DFT results

crystal  symmetry  method  result
hexagonal ThRhP  P6$_3$/mmc, No. 194  DFT (r2SCAN)  imaginary part of the dielectric constant due to interband transitions at 0.5 eV 4.0; imaginary part of the dielectric constant due to interband transitions at 0.75 eV 10; imaginary part of the dielectric constant due to interband transitions at 1 eV 41; imaginary part of the dielectric constant due to interband transitions at 1.25 eV 18; imaginary part of the dielectric constant due to interband transitions at 1.5 eV 15; imaginary part of the dielectric constant due to interband transitions at 2 eV 10
tetragonal LaSnOSe$_2$  P4/nmm, No. 129  r2SCAN+rVV10  imaginary part of the dielectric constant due to interband transitions at 3 eV 6.4; imaginary part of the dielectric constant due to interband transitions at 5 eV 8.4
TiVPt2  P4/mmm  DFT (r2SCAN)  imaginary part of the dielectric constant due to interband transitions at 3 eV 20; imaginary part of the dielectric constant due to interband transitions at 5 eV 11
hexagonal YPdPt$_4$  P-6m2, No. 187  DFT (r2SCAN)  imaginary part of the dielectric constant due to interband transitions at 3 eV 12; imaginary part of the dielectric constant due to interband transitions at 5 eV 6.4
orthorhombic ScCo$_2$SiC  Cmcm, No. 63  DFT (r2SCAN)  imaginary part of the dielectric constant due to interband transitions at 0.5 eV 35; imaginary part of the dielectric constant due to interband transitions at 0.75 eV 27; imaginary part of the dielectric constant due to interband transitions at 1 eV 27; imaginary part of the dielectric constant due to interband transitions at 1.25 eV 27; imaginary part of the dielectric constant due to interband transitions at 1.5 eV 19; imaginary part of the dielectric constant due to interband transitions at 2 eV 21
CuAg4Au4  I4/mmm  DFT (r2SCAN)  imaginary part of the dielectric constant due to interband transitions at 0.5 eV 58; imaginary part of the dielectric constant due to interband transitions at 0.75 eV 33; imaginary part of the dielectric constant due to interband transitions at 1 eV 12; imaginary part of the dielectric constant due to interband transitions at 1.25 eV 5.6; imaginary part of the dielectric constant due to interband transitions at 1.5 eV 3.2; imaginary part of the dielectric constant due to interband transitions at 2 eV 1.9
orthorhombic Zr$_6$IrZn$_5$  Cmmm, No. 65  DFT (r2SCAN)  imaginary part of the dielectric constant due to interband transitions at 0.5 eV 45; imaginary part of the dielectric constant due to interband transitions at 0.75 eV 53; imaginary part of the dielectric constant due to interband transitions at 1 eV 41; imaginary part of the dielectric constant due to interband transitions at 1.25 eV 31; imaginary part of the dielectric constant due to interband transitions at 1.5 eV 28; imaginary part of the dielectric constant due to interband transitions at 2 eV 25
cubic MnCuAuZn  F-43m, No. 216  DFT (r2SCAN)  imaginary part of the dielectric constant due to interband transitions at 3 eV 7.6; imaginary part of the dielectric constant due to interband transitions at 5 eV 7.0
AgTe  C2/m  r2SCAN+rVV10  imaginary part of the dielectric constant due to interband transitions at 3 eV 6.7; imaginary part of the dielectric constant due to interband transitions at 5 eV 8.8
Sc4InC2Bi  P-6m2  DFT (r2SCAN)  imaginary part of the dielectric constant due to interband transitions at 0.5 eV 21; imaginary part of the dielectric constant due to interband transitions at 0.75 eV 31; imaginary part of the dielectric constant due to interband transitions at 1 eV 36; imaginary part of the dielectric constant due to interband transitions at 1.25 eV 19; imaginary part of the dielectric constant due to interband transitions at 1.5 eV 13; imaginary part of the dielectric constant due to interband transitions at 2 eV 13
orthorhombic Y$_2$MgNi$_2$  Cmmm, No. 65  DFT (r2SCAN)  imaginary part of the dielectric constant due to interband transitions at 3 eV 11; imaginary part of the dielectric constant due to interband transitions at 5 eV 4.6
hexagonal YbRh$_6$As$_4$  P-6m2, No. 187  DFT (r2SCAN)  imaginary part of the dielectric constant due to interband transitions at 3 eV 14; imaginary part of the dielectric constant due to interband transitions at 5 eV 8.4
rhombohedral La$_2$SiTe  R-3m, No. 166  r2SCAN+rVV10  imaginary part of the dielectric constant due to interband transitions at 0.5 eV 18; imaginary part of the dielectric constant due to interband transitions at 0.75 eV 14; imaginary part of the dielectric constant due to interband transitions at 1 eV 13; imaginary part of the dielectric constant due to interband transitions at 1.25 eV 13; imaginary part of the dielectric constant due to interband transitions at 1.5 eV 11; imaginary part of the dielectric constant due to interband transitions at 2 eV 6.7
Pd5Au5In2  C2/m  DFT (r2SCAN)  imaginary part of the dielectric constant due to interband transitions at 0.5 eV 54; imaginary part of the dielectric constant due to interband transitions at 0.75 eV 41; imaginary part of the dielectric constant due to interband transitions at 1 eV 34; imaginary part of the dielectric constant due to interband transitions at 1.25 eV 23; imaginary part of the dielectric constant due to interband transitions at 1.5 eV 18; imaginary part of the dielectric constant due to interband transitions at 2 eV 14
hexagonal BaLa$_2$Cu$_6$  P6/mmm, No. 191  DFT (r2SCAN)  imaginary part of the dielectric constant due to interband transitions at 3 eV 9.0; imaginary part of the dielectric constant due to interband transitions at 5 eV 4.4
trigonal BiPt$_2$Se$_3$  P-3m1, No. 164  r2SCAN+rVV10  imaginary part of the dielectric constant due to interband transitions at 3 eV 13; imaginary part of the dielectric constant due to interband transitions at 5 eV 6.9
cubic Pt$_7$In  Fm-3m, No. 225  DFT (r2SCAN)  imaginary part of the dielectric constant due to interband transitions at 0.5 eV 166; imaginary part of the dielectric constant due to interband transitions at 0.75 eV 57; imaginary part of the dielectric constant due to interband transitions at 1 eV 47; imaginary part of the dielectric constant due to interband transitions at 1.25 eV 38; imaginary part of the dielectric constant due to interband transitions at 1.5 eV 25; imaginary part of the dielectric constant due to interband transitions at 2 eV 16
orthorhombic Zr$_2$Ni$_3$Pt$_3$  Pmmm, No. 47  DFT (r2SCAN)  imaginary part of the dielectric constant due to interband transitions at 0.5 eV 8.5; imaginary part of the dielectric constant due to interband transitions at 0.75 eV 8.3; imaginary part of the dielectric constant due to interband transitions at 1 eV 15; imaginary part of the dielectric constant due to interband transitions at 1.25 eV 28; imaginary part of the dielectric constant due to interband transitions at 1.5 eV 43; imaginary part of the dielectric constant due to interband transitions at 2 eV 41
Mg3Rh2PdSn3  P-62m  DFT (r2SCAN)  imaginary part of the dielectric constant due to interband transitions at 0.5 eV 45; imaginary part of the dielectric constant due to interband transitions at 0.75 eV 51; imaginary part of the dielectric constant due to interband transitions at 1 eV 34; imaginary part of the dielectric constant due to interband transitions at 1.25 eV 31; imaginary part of the dielectric constant due to interband transitions at 1.5 eV 23; imaginary part of the dielectric constant due to interband transitions at 2 eV 15
tetragonal Sr$_2$Ir$_3$CuSb$_4$  P-4m2, No. 115  DFT (r2SCAN)  imaginary part of the dielectric constant due to interband transitions at 0.5 eV 55; imaginary part of the dielectric constant due to interband transitions at 0.75 eV 41; imaginary part of the dielectric constant due to interband transitions at 1 eV 27; imaginary part of the dielectric constant due to interband transitions at 1.25 eV 21; imaginary part of the dielectric constant due to interband transitions at 1.5 eV 17; imaginary part of the dielectric constant due to interband transitions at 2 eV 8.6
Ca2Ni3ZnAs4  P-4m2  DFT (r2SCAN)  imaginary part of the dielectric constant due to interband transitions at 0.5 eV 65; imaginary part of the dielectric constant due to interband transitions at 0.75 eV 45; imaginary part of the dielectric constant due to interband transitions at 1 eV 28; imaginary part of the dielectric constant due to interband transitions at 1.25 eV 15; imaginary part of the dielectric constant due to interband transitions at 1.5 eV 11; imaginary part of the dielectric constant due to interband transitions at 2 eV 6.0
CaNi2Zn5  Immm  DFT (r2SCAN)  imaginary part of the dielectric constant due to interband transitions at 3 eV 11; imaginary part of the dielectric constant due to interband transitions at 5 eV 3.5
tetragonal Zr$_2$Ni$_2$Cu  P4/mbm, No. 127  DFT (r2SCAN)  imaginary part of the dielectric constant due to interband transitions at 0.5 eV 73; imaginary part of the dielectric constant due to interband transitions at 0.75 eV 56; imaginary part of the dielectric constant due to interband transitions at 1 eV 34; imaginary part of the dielectric constant due to interband transitions at 1.25 eV 25; imaginary part of the dielectric constant due to interband transitions at 1.5 eV 21; imaginary part of the dielectric constant due to interband transitions at 2 eV 21
HfTiRu2  Fm-3m  DFT (r2SCAN)  imaginary part of the dielectric constant due to interband transitions at 0.5 eV 36; imaginary part of the dielectric constant due to interband transitions at 0.75 eV 24; imaginary part of the dielectric constant due to interband transitions at 1 eV 23; imaginary part of the dielectric constant due to interband transitions at 1.25 eV 21; imaginary part of the dielectric constant due to interband transitions at 1.5 eV 22; imaginary part of the dielectric constant due to interband transitions at 2 eV 30
hexagonal ScRhSn  P6$_3$/mmc, No. 194  DFT (r2SCAN)  imaginary part of the dielectric constant due to interband transitions at 3 eV 12; imaginary part of the dielectric constant due to interband transitions at 5 eV 8.9
cubic LaAg$_4$Au  F-43m, No. 216  DFT (r2SCAN)  imaginary part of the dielectric constant due to interband transitions at 3 eV 7.9; imaginary part of the dielectric constant due to interband transitions at 5 eV 5.6
V8C2N  C2/m  DFT (r2SCAN)  imaginary part of the dielectric constant due to interband transitions at 0.5 eV 72; imaginary part of the dielectric constant due to interband transitions at 0.75 eV 58; imaginary part of the dielectric constant due to interband transitions at 1 eV 45; imaginary part of the dielectric constant due to interband transitions at 1.25 eV 36; imaginary part of the dielectric constant due to interband transitions at 1.5 eV 29; imaginary part of the dielectric constant due to interband transitions at 2 eV 27
BaSrSn4  F-43m  DFT (r2SCAN)  imaginary part of the dielectric constant due to interband transitions at 0.5 eV 299; imaginary part of the dielectric constant due to interband transitions at 0.75 eV 158; imaginary part of the dielectric constant due to interband transitions at 1 eV 59; imaginary part of the dielectric constant due to interband transitions at 1.25 eV 29; imaginary part of the dielectric constant due to interband transitions at 1.5 eV 17; imaginary part of the dielectric constant due to interband transitions at 2 eV 11
rhombohedral SrMg$_2$Zn$_2$Sn$_2$  R-3m, No. 166  DFT (r2SCAN)  imaginary part of the dielectric constant due to interband transitions at 3 eV 20; imaginary part of the dielectric constant due to interband transitions at 5 eV 2.6
rhombohedral FrAmTe$_2$  R-3m, No. 166  r2SCAN+rVV10  imaginary part of the dielectric constant due to interband transitions at 0.5 eV 4.2; imaginary part of the dielectric constant due to interband transitions at 0.75 eV 1.9; imaginary part of the dielectric constant due to interband transitions at 1 eV 1.1; imaginary part of the dielectric constant due to interband transitions at 1.25 eV 1.7; imaginary part of the dielectric constant due to interband transitions at 1.5 eV 1.5; imaginary part of the dielectric constant due to interband transitions at 2 eV 3.3
tetragonal Y$_5$CuAg$_4$  P4/mmm, No. 123  DFT (r2SCAN)  imaginary part of the dielectric constant due to interband transitions at 0.5 eV 56; imaginary part of the dielectric constant due to interband transitions at 0.75 eV 53; imaginary part of the dielectric constant due to interband transitions at 1 eV 25; imaginary part of the dielectric constant due to interband transitions at 1.25 eV 11; imaginary part of the dielectric constant due to interband transitions at 1.5 eV 6.5; imaginary part of the dielectric constant due to interband transitions at 2 eV 6.0
orthorhombic HfFeAl  Imma, No. 74  DFT (r2SCAN)  imaginary part of the dielectric constant due to interband transitions at 0.5 eV 48; imaginary part of the dielectric constant due to interband transitions at 0.75 eV 44; imaginary part of the dielectric constant due to interband transitions at 1 eV 34; imaginary part of the dielectric constant due to interband transitions at 1.25 eV 29; imaginary part of the dielectric constant due to interband transitions at 1.5 eV 25; imaginary part of the dielectric constant due to interband transitions at 2 eV 20